{"formula": "Rb2SiH5F", "sg": "I4mm, no. 107", "case": "neutral Rb vacancy defect, 36-atom host supercell, chemical potentials taken from the elemental phases", "xc": "PBEsol", "formation energy [eV]": 3.43}
{"formula": "HgZn2SSe2", "sg": "I-4m2, no. 119", "case": "neutral antisite Se on the S sublattice, 30-atom host supercell, chemical potentials taken from the elemental phases", "xc": "PET-OMat-S+D3(BJ) (machine-learned potential)", "formation energy [eV]": 0.34}
{"formula": "NbFe4Pd", "sg": "F-43m", "case": "neutral Fe-on-Pd antisite, 24-atom cell, from the pure elements", "xc": "HSE06", "remark": "doubtful: it includes the strain energy of another functional's geometry", "formation energy [eV]": 0.43}
{"formula": "ZrSnSe2S2", "sg": "P-4, no. 81", "case": "neutral antisite Se on the Sn sublattice (next to 4 Se), 24-atom host supercell, chemical potentials taken from the elemental phases", "xc": "LDA", "remark": "doubtful: it includes the strain energy of another functional's geometry", "formation energy [eV]": 2.09}
{"formula": "Pb3SnS4", "sg": "Pmn21", "case": "neutral S vacancy (site 1 of 3), 32-atom cell, from the pure elements", "xc": "vdW-DF-cx", "remark": "doubtful: it includes the strain energy of another functional's geometry", "formation energy [eV]": 2.48}
{"formula": "Au2Cu3InSn6", "sg": "Cm", "case": "neutral Sn vacancy (next to 2 Au, 3 Cu, 1 In and 3 Sn), 36-atom cell, from the pure elements", "xc": "PBEsol", "formation energy [eV]": 0.33}
{"formula": "HfTa4VC4 (hafnium tantalum vanadium carbide)", "sg": "P2/m, no. 10", "case": "neutral C interstitial, 30-atom host supercell, chemical potentials taken from the elemental phases", "xc": "PBEsol", "remark": "doubtful: it relaxed to a cell whose proportions differ from the given one's by over 8%", "formation energy [eV]": 0.08}
{"formula": "Ir3Al4", "sg": "R-3m", "case": "neutral Al-on-Ir antisite (11-fold site), 28-atom cell, Al-rich", "xc": "PBEsol", "formation energy [eV]": -0.95}